Simulation summary

r2SCAN meta-GGA gives ordered In$_{0.4}$Ga$_{0.2}$Al$_{0.4}$As [C2] a hole effective mass m$_h$* harmonically averaged over directions of 0.168 mₑ.

HISS predicts that AgPdSr$_2$(010) surface [P2$_1$/m] (thickness t = 4.6 Å) has a theoretical band gap of 0.00 eV.

SCAN gives Ga5Al3N7P [P3m1] (remark: doubtful: it includes the strain energy of another functional's geometry) a formation energy of -0.81 eV/atom.

HSEsol predicts that Va$_{Pb}$[0] in SnPb$_2$MgSe$_4$ [P$\bar{1}$] (32-atom simulation cell) has a theoretical largest spacing between adjacent energy levels near the Fermi level of 0.502 eV and a theoretical HOMO-LUMO gap of 0.502 eV.